B20 nickel monosilicide in P2$_{1}$3, No. 198 by DFT-LDA -> electronic density of states near the Fermi level (within about 0.2 eV) 0.322 states/eV per atom
TaNbO$_{4}$ in Cmmm, No. 65, 5 GPa by GGA-PBE -> electronic density of states near the Fermi level (within about 0.2 eV) 0.493 states/eV per atom
Cu$_{3}$Ag$_{3}$Sn$_{2}$ in Pmm2, No. 25 by GGA-PBEsol -> electronic density of states near the Fermi level (within about 0.2 eV) 0.268 states/eV per atom
HfZr$_{2}$MoC$_{2}$N$_{2}$ in Cm, No. 8, under biaxial strain of +2.25% in the (001) plane by revTPSS -> electronic density of states near the Fermi level (within about 0.2 eV) 0.479 states/eV per atom
HfZr4CN4 in R-3m, +3% biaxial strain in the (11-20) plane, other dimensions held by DFT-LDA -> electronic density of states near the Fermi level (within about 0.2 eV) 0.314 states/eV per atom, strain energy per atom 39.93 meV atom⁻¹, average of the two in-plane principal stresses (tension taken as positive) 17.24 GPa
PtPdSi2 in Pmn21, +1.6% uniaxial strain along [100] by GGA-PBEsol -> electronic density of states near the Fermi level (within about 0.2 eV) 0.226 states/eV per atom, strain energy per atom 1.440 meV atom⁻¹, longitudinal stress in uniaxial tension (+) or compression (−) 1.855 GPa
LiAgAsCl in Pmmn, No. 59 by GGA-PBEsol (remark: doubtful: the k-mesh, or the interpolation on it, may be too coarse) -> electronic density of states near the Fermi level (within about 0.2 eV) 0.220 states/eV per atom
Co$_{2}$Ni$_{2}$PbGe in P3m1, No. 156 by GGA-PBE -> electronic density of states near the Fermi level (within about 0.2 eV) 0.912 states/eV per atom